DFT results

clean (-111)-oriented monoclinic ZrO2 surface, surface Zr atom (bonded to 6 O, and to C of the adsorbate; 0.8 Å below the adsorbate-free surface's top heavy atom) beside intact adsorbed AlEt3, areal coverage of 0.75 per square nanometer; r2SCAN ΔSCF on r2SCAN+rVV10 geometries (remark: its lab check passed, but had no case like this; its calibration, in a metal, may not carry over; less sure for a transition metal in a compound); binding energy Eb of the zirconium 3d5/2 level with respect to the vacuum level of the surface without adsorbates (calibrated to one measured line): 186.73 eV